Simulation summary

Crystal; Symmetry; Theory; Other spins edge below the valence band top [eV]; Other spins edge above the conduction band bottom [eV]
BaMgTiF7; P21/c; r²SCAN+U; 3.83; 0.65